the reaction Rh(CH3C(O)CHC(CH2)O)* → Rh* + CH3C(O)CHC(CH2)O* on Rh(211) was studied in harmonic transition-state theory on RPBE//rev-vdW-DF2 (remark: the barrier may be far too high, as the path may not begin at the reactant's lowest pose), where its 200 °C forward rate constant, log10(k/s⁻¹) equals 2.6, its 300 °C forward rate constant, log10(k/s⁻¹) equals 4.5, its 400 °C forward rate constant, log10(k/s⁻¹) equals 5.8 and its base-10 logarithm of the per-site reverse rate constant in s⁻¹ at 300 °C and unit coverages equals 6.7.

Within harmonic transition-state theory on RPBE//rev-vdW-DF2, the N(CH$_3$)$_2$ + O → CH$_3$NCH$_2$ + OH reaction with all species adsorbed on Mo(110) (remark: a lower path, on which other bonds change too, may exist) is found to have a log10(k$_f$/s⁻¹) at 200 °C, per site at unit coverages of -1.6, a log10(k$_f$/s⁻¹) at 300 °C, per site at unit coverages of 0.8, a log10(k$_f$/s⁻¹) at 400 °C, per site at unit coverages of 2.6 and a base-10 logarithm of the per-site reverse rate constant in s⁻¹ at 300 °C and unit coverages of 4.5.

the reaction SiF3CH3* → CH3* + SiF3* on Si-terminated NiSi2(111) was studied in harmonic transition-state theory on r2SCAN+rVV10//rev-vdW-DF2 (remark: the same calculation in rev-vdW-DF2 missed its lab check on barriers), where its 200 °C forward rate constant, log10(k/s⁻¹) equals -7.5, its 300 °C forward rate constant, log10(k/s⁻¹) equals -4.2, its 400 °C forward rate constant, log10(k/s⁻¹) equals -1.8, its base-10 logarithm of the per-site reverse rate constant in s⁻¹ at 300 °C and unit coverages equals -9.6 and its log10 of the reactive sticking probability at 300 °C equals -17.3.

*RuO$_4$ → *RuO$_3$ + *O over Ru(10-15) was studied in harmonic transition-state theory on rev-vdW-DF2 (remark: this method missed its lab check on barriers; it probably has a faster way to split), where its 200 °C forward rate constant, log10(k/s⁻¹) equals 11.9, its 300 °C forward rate constant, log10(k/s⁻¹) equals 12.1, its 400 °C forward rate constant, log10(k/s⁻¹) equals 12.2, its base-10 logarithm of the per-site reverse rate constant in s⁻¹ at 300 °C and unit coverages equals 3.6 and its log10 of the reactive sticking probability at 300 °C equals 0.0.

the reaction Al(C$_2$H$_5$)Cl* → AlCl* + C$_2$H$_5$* on Al-terminated γ-TiAl(110) was studied in harmonic transition-state theory on r2SCAN+rVV10//rev-vdW-DF2 (remark: the same calculation in rev-vdW-DF2 missed its lab check on barriers; the slab's lower magnetic state isn't used), where its 200 °C forward rate constant, log10(k/s⁻¹) equals 8.3, its 300 °C forward rate constant, log10(k/s⁻¹) equals 9.0, its 400 °C forward rate constant, log10(k/s⁻¹) equals 9.4 and its base-10 logarithm of the per-site reverse rate constant in s⁻¹ at 300 °C and unit coverages equals 11.9.

the reaction AlCpCl2* → AlCpCl* + Cl* on Al/Ir-terminated IrAl(110) was studied in harmonic transition-state theory on r2SCAN+rVV10//rev-vdW-DF2 (remark: the same calculation in rev-vdW-DF2 missed its lab check on barriers; the saddle has no imaginary mode on a rigid slab), where its 200 °C forward rate constant, log10(k/s⁻¹) equals 9.1, its 300 °C forward rate constant, log10(k/s⁻¹) equals 9.7, its 400 °C forward rate constant, log10(k/s⁻¹) equals 10.1, its base-10 logarithm of the per-site reverse rate constant in s⁻¹ at 300 °C and unit coverages equals 9.2 and its log10 of the reactive sticking probability at 300 °C equals 0.0.

NH$_2$* + O* → NH* + OH* on Al-terminated Al$_3$Ta(110) was studied in harmonic transition-state theory on optB88-vdW//rev-vdW-DF2 (remark: the same calculation in rev-vdW-DF2 missed its lab check on barriers), where its log10(k$_f$/s⁻¹) at 200 °C, per site at unit coverages equals 2.5, its log10(k$_f$/s⁻¹) at 300 °C, per site at unit coverages equals 4.3, its log10(k$_f$/s⁻¹) at 400 °C, per site at unit coverages equals 5.5 and its base-10 logarithm of the per-site reverse rate constant in s⁻¹ at 300 °C and unit coverages equals 7.6.

the bond scission of adsorbed SiF$_2$CH$_3$ that gives CH$_3$* and SiF$_2$* on the Si-terminated (110) surface of Mo$_5$Si$_3$ was studied in harmonic transition-state theory on rev-vdW-DF2 (remark: this method missed its lab check on barriers), where its 200 °C forward rate constant, log10(k/s⁻¹) equals 1.1, its 300 °C forward rate constant, log10(k/s⁻¹) equals 3.1, its 400 °C forward rate constant, log10(k/s⁻¹) equals 4.5 and its base-10 logarithm of the per-site reverse rate constant in s⁻¹ at 300 °C and unit coverages equals 2.8.

the reaction AlCpI2* → AlCpI* + I* on Al-terminated θ-CuAl2(001) was studied in harmonic transition-state theory on rev-vdW-DF2 (remark: this method missed its lab check on barriers; an adsorbate has partly split), where its 200 °C forward rate constant, log10(k/s⁻¹) equals 10.3, its 300 °C forward rate constant, log10(k/s⁻¹) equals 10.6 and its 400 °C forward rate constant, log10(k/s⁻¹) equals 10.8.

Within harmonic transition-state theory on optB88-vdW//rev-vdW-DF2, the surface reaction SiH$_3$F* → SiH$_3$* + F* on the Ni-terminated δ-Ni$_2$Si(100) surface (axes b < a < c) (remark: the same calculation in rev-vdW-DF2 missed its lab check on barriers; it probably has a faster way to split; only an estimate, as no saddle converged) is found to have a 200 °C forward rate constant, log10(k/s⁻¹) of 3.0, a 300 °C forward rate constant, log10(k/s⁻¹) of 4.6, a 400 °C forward rate constant, log10(k/s⁻¹) of 5.8, a base-10 logarithm of the per-site reverse rate constant in s⁻¹ at 300 °C and unit coverages of 7.1 and a log10 of the reactive sticking probability at 300 °C of 0.0.

the reaction SiH2(CH3)2* → SiH(CH3)2* + H* on Cu(111) was studied in harmonic transition-state theory on r2SCAN+rVV10//rev-vdW-DF2 (remark: the same calculation in rev-vdW-DF2 missed its lab check on barriers), where its 200 °C forward rate constant, log10(k/s⁻¹) equals 12.8, its 300 °C forward rate constant, log10(k/s⁻¹) equals 12.8, its 400 °C forward rate constant, log10(k/s⁻¹) equals 12.8, its base-10 logarithm of the per-site reverse rate constant in s⁻¹ at 300 °C and unit coverages equals 9.7 and its log10 of the reactive sticking probability at 300 °C equals 0.0.

*HCHO → *CH$_2$ + *O over Ir(211) was studied in harmonic transition-state theory on optB88-vdW//rev-vdW-DF2 (remark: the same calculation in rev-vdW-DF2 missed its lab check on barriers), where its 200 °C forward rate constant, log10(k/s⁻¹) equals 3.9, its 300 °C forward rate constant, log10(k/s⁻¹) equals 5.5, its 400 °C forward rate constant, log10(k/s⁻¹) equals 6.7, its base-10 logarithm of the per-site reverse rate constant in s⁻¹ at 300 °C and unit coverages equals -0.9 and its log10 of the reactive sticking probability at 300 °C equals 0.0.

Within harmonic transition-state theory on RPBE//rev-vdW-DF2, the dissociation of adsorbed NO into adsorbed N and O on Al/Ni-terminated NiAl(110) is found to have a 200 °C forward rate constant, log10(k/s⁻¹) of 9.2, a 300 °C forward rate constant, log10(k/s⁻¹) of 9.8, a 400 °C forward rate constant, log10(k/s⁻¹) of 10.2 and a base-10 logarithm of the per-site reverse rate constant in s⁻¹ at 300 °C and unit coverages of -11.3.

the surface reaction CH$_2$OH_ads → CHOH_ads + H_ads on CoSi$_2$(110), Co/Si termination was studied in harmonic transition-state theory on RPBE//rev-vdW-DF2, where its 200 °C forward rate constant, log10(k/s⁻¹) equals 7.8, its 300 °C forward rate constant, log10(k/s⁻¹) equals 8.8, its 400 °C forward rate constant, log10(k/s⁻¹) equals 9.5 and its base-10 logarithm of the per-site reverse rate constant in s⁻¹ at 300 °C and unit coverages equals 9.2.

splitting of Ti(HCl)NCl* into TiNCl* + HCl* on the mixed nitrogen/titanium-terminated TiN(100) surface was studied in harmonic transition-state theory on rev-vdW-DF2 (remark: this method missed its lab check on barriers; freeing the products takes more than this barrier; a reactant or product has no intact minimum), where its 200 °C forward rate constant, log10(k/s⁻¹) equals 10.4, its 300 °C forward rate constant, log10(k/s⁻¹) equals 10.8 and its 400 °C forward rate constant, log10(k/s⁻¹) equals 11.0.

Cl transfer from ScCp2Cl* to AlCl₃* to form ScCp2* and AlCl₄* on Al/Sc-terminated Al₃Sc(111) was studied in harmonic transition-state theory on r2SCAN+rVV10//rev-vdW-DF2 (remark: the same calculation in rev-vdW-DF2 missed its lab check on barriers; further bonds break past the saddle), where its log10(k$_f$/s⁻¹) at 200 °C, per site at unit coverages equals 5.6, its log10(k$_f$/s⁻¹) at 300 °C, per site at unit coverages equals 6.9, its log10(k$_f$/s⁻¹) at 400 °C, per site at unit coverages equals 7.8 and its base-10 logarithm of the per-site reverse rate constant in s⁻¹ at 300 °C and unit coverages equals 13.1.

Within harmonic transition-state theory on RPBE//rev-vdW-DF2, the reaction cyclo[CCHCHCHCHCH]* → cyclo[CCHCHCCHCH]* + H* on W(110) is found to have a 200 °C forward rate constant, log10(k/s⁻¹) of 3.8, a 300 °C forward rate constant, log10(k/s⁻¹) of 5.4, a 400 °C forward rate constant, log10(k/s⁻¹) of 6.5 and a base-10 logarithm of the per-site reverse rate constant in s⁻¹ at 300 °C and unit coverages of 4.0.

Within harmonic transition-state theory on rev-vdW-DF2, CHCCHCHCC* → CHCCH* + CHCC* over the Si-terminated (011) facet of IrSi (b < a < c) (remark: this method missed its lab check on barriers) is found to have a 200 °C forward rate constant, log10(k/s⁻¹) of -6.0, a 300 °C forward rate constant, log10(k/s⁻¹) of -2.5, a 400 °C forward rate constant, log10(k/s⁻¹) of -0.1 and a base-10 logarithm of the per-site reverse rate constant in s⁻¹ at 300 °C and unit coverages of 3.1.

the reaction Si(CH3)2(N(C(CH3)(NCH3))(CH3))* → Me-amd* + Si(CH3)2* on Ni(111) (Me-amd: N,N'-dimethylacetamidinate) was studied in harmonic transition-state theory on optB88-vdW//rev-vdW-DF2 (remark: the same calculation in rev-vdW-DF2 missed its lab check on barriers), where its 200 °C forward rate constant, log10(k/s⁻¹) equals 10.4, its 300 °C forward rate constant, log10(k/s⁻¹) equals 10.9, its 400 °C forward rate constant, log10(k/s⁻¹) equals 11.3 and its base-10 logarithm of the per-site reverse rate constant in s⁻¹ at 300 °C and unit coverages equals 9.6.

Within harmonic transition-state theory on RPBE//rev-vdW-DF2, the reaction of adsorbed Ti(CH$_3$CH(CH$_2$)CH$_3$)Br$_3$ with adsorbed H to give adsorbed TiBr$_3$ and CH$_3$CH(CH$_3$)CH$_3$ on Al-terminated Al$_3$Ti(110) is found to have a log10(k$_f$/s⁻¹) at 200 °C, per site at unit coverages of 8.6, a log10(k$_f$/s⁻¹) at 300 °C, per site at unit coverages of 9.5 and a log10(k$_f$/s⁻¹) at 400 °C, per site at unit coverages of 10.1.

the SiHF* → SiF* + H* step on the Si-terminated RhSi(011) slab (MnP prototype, axes b < a < c) was studied in harmonic transition-state theory on RPBE//rev-vdW-DF2, where its 200 °C forward rate constant, log10(k/s⁻¹) equals 9.4, its 300 °C forward rate constant, log10(k/s⁻¹) equals 10.0, its 400 °C forward rate constant, log10(k/s⁻¹) equals 10.3 and its base-10 logarithm of the per-site reverse rate constant in s⁻¹ at 300 °C and unit coverages equals 9.0.

Within harmonic transition-state theory on r2SCAN+rVV10//rev-vdW-DF2, CH$_3$CH$_2$C(ads) → CH$_3$CHC(ads) + H(ads) on Si-terminated tetragonal MoSi$_2$(112) (remark: the same calculation in rev-vdW-DF2 missed its lab check on barriers) is found to have a 200 °C forward rate constant, log10(k/s⁻¹) of 1.5, a 300 °C forward rate constant, log10(k/s⁻¹) of 3.5 and a 400 °C forward rate constant, log10(k/s⁻¹) of 5.0.

Within harmonic transition-state theory on optB88-vdW//rev-vdW-DF2, dissociation of adsorbed CH$_3$CH$_2$CH$_2$ into CH$_3$CHCH$_2$* and H* on Si-terminated TaSi$_2$(10-12) (remark: the same calculation in rev-vdW-DF2 missed its lab check on barriers) is found to have a 200 °C forward rate constant, log10(k/s⁻¹) of 1.8, a 300 °C forward rate constant, log10(k/s⁻¹) of 3.7, a 400 °C forward rate constant, log10(k/s⁻¹) of 5.0 and a base-10 logarithm of the per-site reverse rate constant in s⁻¹ at 300 °C and unit coverages of 6.1.

Within harmonic transition-state theory on r2SCAN+rVV10//rev-vdW-DF2, the reaction HfCp(NH)* → HfCpN* + H* on Hf/N-terminated HfN(100) (remark: the same calculation in rev-vdW-DF2 missed its lab check on barriers; the program warned about an electronic state; the barrier may be too low, as DFT didn't follow the whole path) is found to have a 200 °C forward rate constant, log10(k/s⁻¹) of 2.7, a 300 °C forward rate constant, log10(k/s⁻¹) of 4.4, a 400 °C forward rate constant, log10(k/s⁻¹) of 5.6 and a base-10 logarithm of the per-site reverse rate constant in s⁻¹ at 300 °C and unit coverages of 6.6.

Within harmonic transition-state theory on rev-vdW-DF2, the elementary step CHNH$_2$* → CHNH* + H* on β-Mo$_2$N(001) (Mo/N termination) (remark: this method missed its lab check on barriers) is found to have a 200 °C forward rate constant, log10(k/s⁻¹) of 6.8, a 300 °C forward rate constant, log10(k/s⁻¹) of 7.9, a 400 °C forward rate constant, log10(k/s⁻¹) of 8.7 and a base-10 logarithm of the per-site reverse rate constant in s⁻¹ at 300 °C and unit coverages of 0.4.

Within harmonic transition-state theory on r2SCAN+rVV10//rev-vdW-DF2, CH$_3$CH$_2$CH$_3$(ads) → CH$_3$CHCH$_3$(ads) + H(ads) on Si-terminated tetragonal WSi$_2$(112) (remark: the same calculation in rev-vdW-DF2 missed its lab check on barriers) is found to have a 200 °C forward rate constant, log10(k/s⁻¹) of -0.5, a 300 °C forward rate constant, log10(k/s⁻¹) of 1.6, a 400 °C forward rate constant, log10(k/s⁻¹) of 3.1, a base-10 logarithm of the per-site reverse rate constant in s⁻¹ at 300 °C and unit coverages of -6.9 and a log10 of the reactive sticking probability at 300 °C of -10.8.

the reaction Al(Me-amd)(C2H5)* → Al(Me-amd)* + C2H5* on Al-terminated RuAl(100) (Me-amd: N,N'-dimethylacetamidinate) was studied in harmonic transition-state theory on optB88-vdW//rev-vdW-DF2 (remark: the same calculation in rev-vdW-DF2 missed its lab check on barriers), where its 200 °C forward rate constant, log10(k/s⁻¹) equals 0.1, its 300 °C forward rate constant, log10(k/s⁻¹) equals 2.4, its 400 °C forward rate constant, log10(k/s⁻¹) equals 4.1 and its base-10 logarithm of the per-site reverse rate constant in s⁻¹ at 300 °C and unit coverages equals 4.5.

the bond scission of adsorbed SiFCH$_3$ that gives CH$_3$* and SiF* on the Si-terminated (10-12) surface of NbSi$_2$ was studied in harmonic transition-state theory on RPBE//rev-vdW-DF2, where its 200 °C forward rate constant, log10(k/s⁻¹) equals 0.4, its 300 °C forward rate constant, log10(k/s⁻¹) equals 2.4, its 400 °C forward rate constant, log10(k/s⁻¹) equals 3.8 and its base-10 logarithm of the per-site reverse rate constant in s⁻¹ at 300 °C and unit coverages equals 0.0.